DFT results

Compound & Symmetry & Case & Method & Remark & Result \\
\hline
amorphous In-Ga-Zn oxide (In:Ga:Zn = 5:1:6) & - & O atom (of a hydroxyl; neighbours Zn at 2.02 Å (which has 4 O), In at 2.12 Å (5 O), In at 2.37 Å (6 O); H at 0.972 Å; 0.97 Å from the defect) at two interstitial H from a split H2 (charge 0; as one H on metal and a hydroxyl; the metals nearest to either H are Zn at 1.7 Å, Zn at 1.8 Å, In at 2.7 Å, Zn at 2.7 Å and Zn at 2.7 Å) & LAK ΔSCF on r2SCAN geometries & a learned potential made the glass & O 1s binding energy relative to the average for oxygen in the defect-free film 2.11 eV \\
amorphous mixed oxide of indium, gallium and zinc in the atomic proportions 1:4:1 & - & O atom (of a hydroxyl; neighbours Ga at 1.85 Å (which has 4 O), Ga at 1.87 Å (5 O); H at 1.062 Å; 1.06 Å from the defect) at interstitial H (charge -1; as a hydroxyl; nearest metals Ga at 2.3 Å, Ga at 2.5 Å, Ga at 2.5 Å, Ga at 2.9 Å and In at 3.3 Å) & LAK on r2SCAN geometries & such values missed their lab check; a learned potential made the glass; metals trap two of the electrons, and in HSE06 such forms are almost never as stable as charge +1; includes a lasting rearrangement of the glass & ¹⁷O quadrupole coupling C_Q (eQV_zz/h) 5.03 MHz; asymmetry parameter η of the electric field gradient tensor 0.23 \\
O2 Si1 & No. 152 & (10-10)-oriented surface, α-quartz structure, 17.0 Å slab, a corrugated cut whose sides interlock by 1.15 Å, with O outermost on both sides, reconstructed in a cell of 7.31 × 7.31 Å at 96°, on one of the slab's two faces, for the Si atom 0.83 Å below the outermost atom & r²SCAN & the slab may have begun to change phase, so it may depend on the thickness; may depend on the slab's thickness & net Bader charge 3.24 e; closest Si-O contact 1.605 Å \\
m-ZrO$_2$ & - & Mg$_{Zr}$–H$_{i}$ complex, charge 0, spin 1/2, about C1 symmetry, nucleus: Zr with 7 O at 2.05 to 2.31 Å, 2.12 Å from the atom with the most spin & r2SCAN on HSE06 geometries & this charge is never the stable one & C$_Q$(⁹¹Zr) -21.7 MHz; N↑ − N↓ in the atom's Voronoi cell -0.010 electrons \\